[LAK on r2SCAN geometries] amorphous InGaZnO_x (In/Ga/Zn molar ratio 10/1/1), O atom (bonded to 2 In, 1 Ga and 1 Zn at 1.86 to 2.57 Å), pristine, quenched model 1 (remark: such values missed their lab check; a learned potential made the glass): quadrupole coupling C_Q of ¹⁷O = 2.31 MHz
[optB88-vdW//rev-vdW-DF2] reaction Ni(EtCp)* + H* → Ni* + EtCpH* on Al/Ni-terminated NiAl(110), EtCpH: 1-ethylcyclopentadiene (remark: the same calculation in rev-vdW-DF2 missed its lab check; only an estimate, as no saddle converged): activation barrier from the separately adsorbed reactants = 2.03 eV
[transition-state theory on ωB97M-V//PBE0-D3(BJ)] gas-phase reaction V(NtBu)(OiPr)3 → V(NtBu)(OH)(OiPr)2 + propene (remark: not checked against measurements): log10 of the high-pressure rate constant in s⁻¹ (200 °C) = -14.3, log10 of the high-pressure rate constant in s⁻¹ (300 °C) = -9.3, log10 of the high-pressure rate constant in s⁻¹ (400 °C) = -5.8
[ωB97M-V/C-PCM//B3LYP-D4] aqueous reaction H2O + H8O7Si5 (SMILES O[Si]12O[SiH2]O[SiH](O[SiH2]O1)O[SiH2]O2) → H10O8Si5 (SMILES O[SiH2]O[SiH]1O[SiH2]O[Si](O)(O)O[SiH2]O1), 1 mol dm⁻³ in pure water, undissociated forms, no explicit solvent (remark: checked against only a few measurements): Gibbs energy of reaction at 25 °C = 17.1 kJ/mol
[r²SCAN] amorphous InGaZnO_x (In/Ga/Zn molar ratio 4/1/1), O atom (bonded to 3 In and 1 Zn; 3.98 Å from the defect) at an O vacancy (charge +2; the missing O was bonded to 3 In and 1 Ga; nearest metals In at 2.2 Å, In at 2.3 Å, In at 2.4 Å, Ga at 2.4 Å and In at 3.1 Å) (remark: such values missed their lab check; a learned potential made the glass): quadrupole coupling C_Q of ¹⁷O = 1.33 MHz, field-gradient asymmetry η = 0.54
[PBE0-D3(BJ)//ωB97X-D3(BJ)] gas-phase dissociative ionization e⁻ + AlH2Et → AlH2⁺ + C2H5 + 2 e⁻ (remark: not checked against measurements): thermochemical threshold energy at 0 K = 10.29 eV
[r2SCAN-D4//ωB97X-D3(BJ)] dissociative (e,2e) reaction of gas-phase GeFCl leading to neutral GeCl and the F⁺ ion (remark: not checked against measurements): thermochemical threshold energy at 0 K = 22.97 eV
[harmonic transition-state theory on r2SCAN+rVV10//rev-vdW-DF2] reaction (Cp)* → CHCHCHCHCH* on Ni-terminated δ-Ni2Si(100) (axes b < a < c) (remark: the same calculation in rev-vdW-DF2 missed its lab check on barriers): log10 of the forward rate constant in s⁻¹ (200 °C) = 0.6, log10 of the forward rate constant in s⁻¹ (300 °C) = 2.6, log10 of the forward rate constant in s⁻¹ (400 °C) = 4.0, log10 of the backward rate constant in s⁻¹ (300 °C) = 10.8
[DFT-LDA] polar orthorhombic (Pca21) ZrO2 with Gd on 12.5% of the cation sites and Nb on 12.5% of the cation sites, stress-free, one quasi-random Zr24Gd4Nb4O64 cell, single domain, axis 1 the long one and 3 along the polarization as counted from fluorite (remark: not checked against measurements; uncertain, as one strain is very soft): piezoelectric constant d33 = -5.1 pm/V, piezoelectric constant d31 = -1.6 pm/V, piezoelectric constant d32 = -2.8 pm/V, piezoelectric constant d15 = -2.6 pm/V, piezoelectric constant d24 = 11.4 pm/V
[LAK on r2SCAN geometries] amorphous InGaZnO_x (In/Ga/Zn molar ratio 2/1/1), Ga atom (bonded to 5 O; 3.26 Å from the defect) at interstitial H (charge -1; as a hydroxyl; nearest metals In at 2.5 Å, In at 2.7 Å, Zn at 2.8 Å, Zn at 2.8 Å and In at 2.9 Å) (remark: such values missed their lab check; a learned potential made the glass; the structure isn't a minimum in HSE06; metals trap two of the electrons, and in HSE06 such forms are almost never as stable as charge +1; includes a lasting rearrangement of the glass): quadrupole coupling C_Q of ⁷¹Ga = 15.2 MHz
[r2SCAN+rVV10] lanthanum-doped ZrO2, monoclinic P21/c polymorph, 6.25% cation-site substitution, 1.56% of O sites vacant as compensation, epitaxially strained to the (111) plane of the polar phase at +1% biaxial strain, in its own lowest-energy orientation, single Zr30La2O63 SQS: volume per cation site = 34.15 Å³, mean in-plane stress (positive if tensile) = -4.1 GPa
[r²SCAN] Pt2Si (I4/mmm), Pt on Si's site: relaxation volume (96-site supercell) = 7.8 Å³, Bader charge of the antisite Pt atom = -0.13 e
[optB88-vdW//rev-vdW-DF2] surface reaction Co(TMEDA)Cl2(ads) + Al(CH3)3(ads) → Co(TMEDA)Cl(ads) + Al(CH3)3Cl(ads) on CoAl(110) with Al/Co termination, tmeda: tetramethylethylenediamine (remark: this method puts whole depositions too far uphill): reaction energy (each species adsorbed separately) = -0.44 eV
[r2SCAN+rVV10//rev-vdW-DF2] loss of one O atom from adsorbed HCO to the surface, forming CH* and O*, on Si-terminated CoSi2(111) (remark: not checked against measurements): reaction energy (each species adsorbed separately) = 0.28 eV
[rev-vdW-DF2//r2SCAN+rVV10] initially bare Al(111), after adsorbing 1.2 Cl per nm², 0.83 nm² cell (remark: r2SCAN+rVV10 missed its lab check on level shifts): work function = 4.87 eV, change in work function from the unmodified surface = 0.62 eV
[RPBE//r2SCAN+rVV10] β-Si3N4(0001) surface with 6.0 NH2 groups and 6.0 NH groups per nm², etch step (*N)SiF3 + H2(g) → *NH + SiHF3(g) (H2 breaking the last Si-N back bond; once the site has reacted with 2 HF; the site also has a dative bond), cell area 1.50 nm² (remark: r2SCAN+rVV10 missed its lab check on barriers; the reference surface relaxed to a lower form): activation barrier (from the adsorbed state) = 1.91 eV, transition-state energy (relative to the separated reactants) = 1.94 eV, reverse barrier (from the adsorbed products) = 1.83 eV
[r2SCAN on PBEsol geometries] IrSi (Pnma), randomly placed Si vacancies, 12.0 per 100 lattice sites, or 24% of the Si sites (remark: a cell changed shape, which a film might not allow): rough share of the projected density of states at the Fermi level (on Si) = 8 %, rough share of the projected density of states at the Fermi level (on Ir) = 92 %
[rev-vdW-DF2//r2SCAN+rVV10] Si(100)-(2×1) slab fully Br-capped at the dimers, one Br per dimer atom, etch step (*Si)2SiBr2 + Br(g) → (*Si)SiBr3 + *Si• (Br• breaking the Si-Si back bond; once the site has reacted with 1 Br2), 1.18 nm² supercell (remark: not checked against measurements; includes the strain of a crowded layer; one ligand starts as a bridge to another atom; other bonds change too; without the halogen atom's spin-orbit coupling): reaction energy (from the separated reactants to the product) = -0.72 eV
[r2SCAN+rVV10//rev-vdW-DF2] *BCl3 → *BCl2 + *Cl on Mo(321) predosed with boron to 23.4 atoms nm⁻², supercell area of 1.11 nm² (remark: the same calculation in rev-vdW-DF2 missed its lab check on clean surfaces' barriers; the layer has a lower arrangement that the search missed; the saddle has no imaginary mode on a rigid slab; the surface itself rearranges; counts from the reactant's rearranged layer; the clean surface was searched harder than the layer): energy of the transition state less that on the clean surface, both relative to the gas = 1.65 eV
[r²SCAN] low-density amorphous InGaZnO4 (5.24 g/cm³), Zn atom (bonded to 4 O; 3.34 Å from the defect) at interstitial H (charge -1; as H on metal; nearest metals In at 1.8 Å, In at 1.9 Å, Zn at 2.8 Å, Zn at 3.0 Å and Zn at 3.3 Å) (remark: such values missed their lab check; a learned potential made the glass; usually not the lowest form at this charge; includes a lasting rearrangement of the glass; the sign means little, as η is near 1): quadrupole coupling C_Q of ⁶⁷Zn = -14.0 MHz, field-gradient asymmetry η = 0.94
[r²SCAN] an O vacancy near the interface of SiO2 on Si0.75Ge0.25(110) strained to Si, 0.6 Å into the amorphous SiO2 from interface 2, at a site bonded to 2 Si (remark: one site in one model; shallow levels aren't counted): stable charge across the gap of Si0.75Ge0.25 = 0.00 e
[HSE06-D3(BJ)//r2SCAN+rVV10] a-SiO2 (4.1 OH/nm²), etch step (*O)SiF3 + COF2(g) → *OCOF + SiF4(g) (COF2 breaking the last Si-O back bond; once the site has reacted with 2 HF), at the Si atom initially coordinated to three F at 1.56, 1.57 and 1.57 Å and one O at 1.60 Å, breaking the 1.60 Å bond, 1.45 nm² supercell (remark: one patch of a glass that a learned potential made; one site of one small amorphous model; the surface is metastable, as it has a lower form): calculated gap of the thin slab with its surface states (before the step) = 7.53 eV, highest occupied level of the slab (before the step, relative to vacuum) = -9.13 eV, lowest unoccupied level of the slab (before the step, relative to vacuum) = -1.60 eV, calculated gap of the thin slab with its surface states (at the transition state) = 7.36 eV, calculated gap of the thin slab with its surface states (after the step, with any gaseous product gone) = 7.37 eV, highest occupied level of the slab (after the step, with any gaseous product gone, relative to vacuum) = -8.88 eV
[ωB97M-V//ωB97X-D3(BJ)] the gas-phase dissociative electron attachment e⁻ + SF5Cl → SF4Cl + F⁻ (remark: not checked against measurements): thermochemical threshold energy at 0 K = 0.59 eV
[r2SCAN+rVV10] bare rutile SnO2(110) (remark: a thin slab's edges, which may be those of its other face): valence band maximum relative to the vacuum level = -7.83 eV, conduction band minimum relative to the vacuum level = -6.40 eV